| Compound | Symmetry | Theory | Remark | Formation energy from the elements [eV atom⁻¹] |
|---|---|---|---|---|
| FeSrO2Cl | C2/m | r2SCAN | not the ground state | -2.32 |